Computed values

Task: estimate the DD-PBE0 on HSE06 geometries result for interstitial N in ordered Hf0.5Zr0.5O2 (space group No. 7) (polar orthorhombic phase, Hf and Zr in alternate (001) planes, charge +2, spin 1/2, about C1 symmetry, nucleus: N with 2 O at 1.31 to 1.37 Å, 1 Zr at 2.16 Å and 1 Hf at 2.37 Å, part of the defect and with the most spin).
Answer: isotropic ¹⁴N hfcc 34.9 MHz, b(¹⁴N) in A∥ = a + 2b 36.0 MHz, ¹⁴N nuclear quadrupole coupling constant 4.84 MHz and Voronoi spin population of the atom 0.573 electrons

Q: What does RPBE//rev-vdW-DF2 give for the CHNH* fragmentation step giving CH* + NH* on a NiAl(110) slab with an Al/Ni mixed termination?
A: The activation barrier relative to the adsorbed reactant is 0.93 eV.

Q: What does LAK give for La replacing Ta in the TaN(001) / a-Al2O3 / TaN(001) stack with 4.8 O atoms per nm² in excess (0.8 Å from the outermost atomic plane of the electrode at interface 1, coordinated by 5 N and 1 O, 8.0×10¹³ cm⁻²) (remark: one site in one model)?
A: The atoms-in-molecules (AIM) net charge on the lanthanum atom is 2.05 e.

Task: estimate the HSE06 result for Sn on In's site in InAl7N8 (space group Cm) (an ordered alloy, with the pure elements as reservoirs) (remark: a lower state may be missing; not checked against measurements).
Answer: formation energy for EF in the middle of the band gap 0.01 eV, q minimizing the formation energy E_f(q) at EF = Eg/2 above the VBM 1 e and E_form at the VBM (q = +1) -2.26 eV

Q: What does HSE06 (relaxed in HSE06) give for interstitial O in non-crystalline In-Zn oxide of metal ratio In:Zn = 5:1 (at a site where it relaxes in charge state 0 to a peroxide ion, with O–In bonds of 2.11 and 2.17 Å on one O and 2.12 and 2.16 Å on the other) (remark: a learned potential made the glass; not checked against measurements, and a related check on crystals missed; one site in one model; includes a lasting rearrangement of the glass; a lower form of another sort isn't counted)?
A: The correlation energy U including structural relaxation is -1.67 eV.

Task: estimate the rev-vdW-DF2 result for the band of the O-H stretch of weakly hydrogen-bonded OH bonded to Si (one mode per cell) at the reacting site after the step O-H* + SiCl4 → O-SiCl3* + HCl on amorphous SiO2 with 4.1 OH per nm² (1.5 nm² cell) (remark: not checked against measurements; one small patch, and a learned potential made the glass; the product may have lower forms).
Answer: IIR per cell (E ⊥ surface) 12 km/mol

Task: estimate the transition-state theory on rev-vdW-DF2//r2SCAN+rVV10 result for the reaction SiH2I2(g) → SiH2I* + I* (dissociative adsorption; the two halves go to neighbouring atoms of two dimers in one row) at whichever two nearby dimer atoms give the lowest path (bare Si and bare Si) on clean Si(001)-(2×1) (A = 2.36 nm² per surface cell) (remark: r2SCAN+rVV10 missed its lab check on barriers; a lower path may exist; a state with two lone dangling bonds may have a lower, spin-polarized form).
Answer: log10 of the gas-surface reaction rate in s⁻¹ per free site at a reactant gas pressure of 1 Torr and 400 °C 4.4, log10 of the gas-surface reaction rate in s⁻¹ per free site at a reactant gas pressure of 1 Torr and 600 °C 3.5, log10 of the gas-surface reaction rate in s⁻¹ per free site at a reactant gas pressure of 1 Torr and 800 °C 3.0, log10 of the gas-surface reaction rate in s⁻¹ per free site at a reactant gas pressure of 1 Torr and 1000 °C 2.7, log k (base 10, s⁻¹) referenced to the adsorbed state, T = 400 °C 11.3 and log k (base 10, s⁻¹) referenced to the adsorbed state, T = 600 °C 11.5

Task: estimate the ωB97M-V//PBE0-D3(BJ) result for gaseous Rh(Me-amd)(CO)2 (Me-amd: N,N'-dimethylacetamidinate).
Answer: multiplicity of the electronic ground state 1

Q: What does RPBE//rev-vdW-DF2 give for the reaction Ti(NH2)CpCl* → Ti(NH2)(Cp)* + Cl* on N/Ti-terminated TiN(100)?
A: The activation barrier relative to the adsorbed reactant is 0.72 eV.

Q: What does a mean-field microkinetic model on RPBE//rev-vdW-DF2 (worse than guessing on published processes) give for thermal ALD of NbSi2 on Si-terminated NbSi2(10-12) from NbH3Cp2, then SiH3CH3 (doses: 10 Pa for 2 s then 100 Pa for 10 s, with 5 s purges) (remark: this model missed its lab check; the model has no sink for the precursor's carbon, so any that stays limits growth; saturation is unsure, as dense layers rebuild the surface; no growth of NbSi2, with solid Nb6C5 favoured; that may be false, as this functional puts deposition too far uphill)?
A: The net growth per cycle (GPC) of Nb at 100 °C is 0.00 atoms/nm², the net growth per cycle (GPC) of Si at 100 °C is 0.00 atoms/nm², the net growth per cycle (GPC) of Nb at 200 °C is 0.00 atoms/nm² and the net growth per cycle (GPC) of Si at 200 °C is 0.00 atoms/nm².

Q: What does CCSD(T)//ωB97X-D3(BJ) give for the gas-phase dissociative electron attachment e⁻ + MoH5 → MoH4⁻ + H (remark: not checked against measurements)?
A: The 0 K thermochemical threshold energy is 0.86 eV.

Q: What does scalar-relativistic CCSD(T) give for the Sr + Bi system (two neutral atoms in free space) (b = 0 trajectory on the lowest electronic state found, as a function of relative translational energy) (remark: not checked against measurements; lacks spin-orbit coupling, which matters here; less sure, as one determinant describes the pair poorly)?
A: The distance of closest approach at 1 eV is 2.496 Å.

Q: What does harmonic transition-state theory on rev-vdW-DF2 give for the reaction Ru(C6H6)(chd)* → Ru(cyclo[CH2CHCHCHCHCH])(C6H6)* + H* on Al-terminated RuAl(100) (chd: 1,3-cyclohexadiene) (remark: this method missed its lab check on barriers; the barrier may be too low, as DFT didn't follow the whole path)?
A: The log10 k_fwd (s⁻¹) at 200 °C is 5.3, the log10 k_fwd (s⁻¹) at 300 °C is 6.4, the log10 k_fwd (s⁻¹) at 400 °C is 7.2, the log10 kb (s⁻¹ per site, unit coverages) at 300 °C is -5.0 and the log10 of the reactive sticking probability at 300 °C is -5.7.

Q: What does r2SCAN+rVV10 give for the band of the bend of OH bonded to two Hf (the 2nd highest in wavenumber of 4 such; one mode per cell) at the reacting site before the step (O)2HfCl2* + H2O → (O)2HfCl(OH)* + HCl (earlier: HfCl4 binds at O-H and loses Cl as HCl, then the grafted group loses Cl as HCl to another O-H) on hydroxylated monoclinic HfO2(-111), with 2.3 terminal OH and 2.3 bridging OH per nm² (1.3 nm² cell) (remark: such values missed their lab check in r2SCAN+rVV10)?
A: The harmonic vibrational frequency is 977 1/cm and the harmonic wavenumber with deuterium substituted for hydrogen is 711 1/cm.

Task: estimate the r2SCAN-D4//ωB97X-D3(BJ) result for the electron-induced cleavage of a free Mo(CF3)F5 molecule into neutral MoF5, the CF3⁺ fragment ion and 2 outgoing electrons (remark: not checked against measurements).
Answer: 0 K thermochemical threshold energy 10.29 eV

Task: estimate the rev-vdW-DF2 result for MoF6 adsorbed on Si-terminated Mo3Si(110).
Answer: ΔE_ZPE upon adsorption -0.03 eV, net Bader charge of the adsorbate -1.64 e, work-function difference between the surface with and without the adsorbate, one adsorbate per 1.35 nm² 0.88 eV and highest harmonic vibrational frequency of the adsorbate 682 1/cm

Q: What does one-shot HSE06 on r2SCAN+rVV10 orbitals and geometries give for a free-standing (001) film of 6 cation layers cut from anatase (I41/amd) TiO2 (at +2% biaxial strain, bare) (remark: not checked against measurements)?
A: The surface formation energy (mean of both faces, relative to the equally strained crystal) is 1.11 J/m^2.

Q: What does ωB97M-V//ωB97X-D3(BJ) give for the gas-phase dissociation TiF4(thf) → TiF4 + THF (thf: tetrahydrofuran) (remark: not checked against measurements)?
A: The bond dissociation energy at 0 K is 0.74 eV.

Task: estimate the HSE06 ΔSCF result for a Ga atom (bonded to 4 O at 1.83 to 1.85 Å; 5.4 Å into the β-Ga2O3 from the interface) in a stack of non-crystalline SiO2 on the (010) plane of beta-phase Ga2O3 (remark: atoms' shifts narrowly missed their lab check; one small model of the interface).
Answer: Ga 2p XPS chemical shift from the mean line in the interior of the β-Ga2O3 layer 0.01 eV

Task: estimate the HSE06 on r2SCAN geometries result for an O atom (bonded to 4 In; 3.16 Å from the defect) at an O vacancy (charge +2; the missing O was bonded to 4 In; nearest metals In at 2.3 Å, In at 2.4 Å, In at 2.4 Å, In at 2.8 Å and In at 3.4 Å) in amorphous mixed oxide of indium, gallium and zinc in the atomic proportions 10:1:1 (remark: such values missed their lab check; a learned potential made the glass).
Answer: ¹⁷O NMR quadrupolar coupling parameter C_Q -0.90 MHz

Task: estimate the PBEsol on r2SCAN+rVV10 geometries result for a free-standing wurtzite (P6_3mc) AlN(0001) slab with 6 cation layers (2×2 supercell, 3 F⁻ adsorbed on the positive surface and as many H⁺ on the negative surface per 33 Å² cell) (remark: not checked against measurements; sensitive to the arrangement of H).
Answer: vacuum level of the positively polarized surface relative to the negatively polarized surface 5.26 eV

Task: estimate the r2SCAN+rVV10 result for isolated Ta atom on a suspended pristine 1T-PtSe2 monolayer (where the adatom comes to rest).
Answer: net atomic charge of Ta from Bader analysis 1.88 e, d_min(Ta–Se) 2.44 Å and d_min(Ta–Pt) 2.48 Å

Q: What does r2SCAN+rVV10 give for silicon-doped wurtzite GaN (12.5% of the cation sites) with 4.17% compensating cation vacancies (cell and ions relaxed to zero stress, single Ga40Si6N48 SQS cell)?
A: The mean in-plane Born effective charge of Ga (plane normal to c) is 2.65 e, the mean Z*∥(Ga), parallel to c is 2.77 e, the mean in-plane Born effective charge of Si (plane normal to c) is 3.13 e, the mean Z*∥(Si), parallel to c is 3.24 e, the mean in-plane Born effective charge of N (plane normal to c) is -2.60 e and the mean Z*∥(N), parallel to c is -2.71 e.

Task: estimate the r2SCAN+rVV10 result for the reaction Si-N + HCl → Si-Cl + H-N of one molecule with one Si-N bond in glassy Si3N4 (at one 1.66 Å bond picked for a low product, with the attacked Si bonded to 4 N, and the leaving N to 3 Si at angles of 113° and 121° to the bond, in the product) (remark: a learned potential made the glass; other bonds change too; the molecule splits at another bond first; the attacked bond doesn't fully break).
Answer: Si(attacked)–N(leaving) distance 1.77 Å, distance of the molecule's chlorine atom from the attacked silicon atom 2.08 Å, interatomic distance between the reacting molecule's Cl and the migrating H 2.21 Å and distance of the transferred hydrogen atom from the leaving nitrogen atom 1.03 Å

Task: estimate the scalar-relativistic r2SCAN result for the Rb + Mo system (two neutral atoms in free space) (energetically most favorable electronic state identified).
Answer: HOMO level at 2.4 Å separation -2.97 eV, HOMO level at 2.6 Å separation -2.90 eV, HOMO level at 2.8 Å separation -2.86 eV and HOMO level at 3 Å separation -2.83 eV

Q: What does ωB97M-V//ωB97X-D3(BJ) give for the gas-phase dissociative electron attachment e⁻ + TiMeCl3 → TiCl3 + CH3⁻ (remark: not checked against measurements)?
A: The 0 K thermochemical threshold energy is 2.06 eV.

Task: estimate the LAK on r2SCAN geometries result for interstitial H (charge 0; as H on metal; nearest metals Zn at 1.7 Å, Zn at 1.7 Å, In at 3.0 Å, Ga at 3.3 Å and Zn at 3.7 Å) in amorphous In-Ga-Zn oxide (In:Ga:Zn = 5:1:6) (remark: not checked against measurements; a learned potential made the glass; the structure isn't a minimum in HSE06; this form is never the stable one in HSE06).
Answer: rms width of the whole ESR spectrum from In, Ga and H hyperfine coupling 11.2 mT, standard deviation of the full EPR spectrum due to In, Ga and H hyperfine splittings excluding the largest-contributing nucleus 6.1 mT and normalized participation ratio of the spin density (~160-atom cell) 0.064

Task: estimate the LDA result for wurtzite Al0.75Sc0.25N with Ga on 50% of the cation sites (stress-free, one quasi-random Ga24Sc12Al12N48 cell).
Answer: static dielectric constant in the c-plane, strain-clamped 10.24 and clamped static relative permittivity along the c axis 12.57

Q: What does LAK ΔSCF on r2SCAN geometries give for amorphous InGaZnO4 of low density (4.75 g/cm³) (defect-free) (remark: such values missed their lab check; a learned potential made the glass)?
A: The change in the mean binding-energy difference O 1s less In 3d (relative to crystalline In2O3, highest of 8 quenched samples) is 0.22 eV, the run-to-run scatter (1σ, 8 melt-quench runs) of the change in average ΔEB(O 1s − In 3d) is 0.07 eV, the change in the mean binding-energy difference O 1s less Zn 2p (relative to crystalline ZnO, mean over 8 quenched samples) is -0.29 eV, the change in the mean binding-energy difference O 1s less Zn 2p (relative to crystalline ZnO, lowest of 8 quenched samples) is -0.42 eV, the change in the mean binding-energy difference O 1s less Zn 2p (relative to crystalline ZnO, highest of 8 quenched samples) is -0.17 eV and the run-to-run scatter (1σ, 8 melt-quench runs) of the change in average ΔEB(O 1s − Zn 2p) is 0.1 eV.

Q: What does one-shot HSE06 on r2SCAN+rVV10 orbitals and geometries give for a free-standing rock-salt (Fm-3m) MgO(100) slab with 8 cation layers (2×2 slab, coverage of 2 H2O per 35 Å² on each face) (remark: the same calculation in r2SCAN+rVV10 missed its lab check)?
A: The surface formation energy (mean of both faces, relative to the crystal and free H2O at 0 K) is 0.47 J/m^2 and the E_ads per H2O on the clean slab (negative if exothermic) is -0.556 eV.

Q: What does ωB97M-V//ωB97X-D3(BJ) give for gaseous Mo (name: molybdenum atom) (remark: not checked against measurements)?
A: The adiabatic electron affinity Eea is 0.62 eV.

Task: estimate the rev-vdW-DF2 result for an adlayer of NiCp on Ni-terminated δ-Ni2Si(100) (axes b < a < c) (in-plane cell area 1.57 nm²) (remark: not checked against measurements).
Answer: adsorbate formation energy averaged over the layer, 0.6 nm⁻², with chemical potentials set by Ni(s), CH4(g) and H2(g) 4.17 eV, adsorbate formation energy averaged over the layer, 1.3 nm⁻², with chemical potentials set by Ni(s), CH4(g) and H2(g) 4.18 eV, adsorbate formation energy averaged over the layer, 2.5 nm⁻², with chemical potentials set by Ni(s), CH4(g) and H2(g) 4.54 eV, adsorbate formation energy averaged over the layer, 3.2 nm⁻², with chemical potentials set by Ni(s), CH4(g) and H2(g) 4.70 eV, adsorbate formation energy averaged over the layer, 3.8 nm⁻², with chemical potentials set by Ni(s), CH4(g) and H2(g) 5.05 eV and adsorbate formation energy averaged over the layer, 4.5 nm⁻², with chemical potentials set by Ni(s), CH4(g) and H2(g) 5.31 eV